With optB86b-vdW, we obtain for a monolayer of PtSe$_2$ stacked on an identically oriented SnS$_2$ monolayer in the AbC AbC arrangement (stacking written from the bottom layer up, anion sites capitalized, lattice mismatch fully accommodated by strain) (remark: not checked against measurements) an electrostatic potential step (vacuum above minus below) of 7.0 mV, an interlayer shear mode of rigid layers of 21.0 cm-1 and an interlayer breathing mode of rigid layers of 26.7 cm-1. Calculations on monolayer ZrS$_2$ on monolayer GaSe (parallel, AbbA CaB stacking) (stacking written from the bottom layer up, anion sites capitalized, lattice mismatch fully accommodated by strain) with rev-vdW-DF2 (remark: not checked against measurements) yield an electrostatic potential step (vacuum above minus below) of -4.3 mV, an interlayer shear mode of rigid layers of 12.4 cm-1 and an interlayer breathing mode of rigid layers of 31.2 cm-1.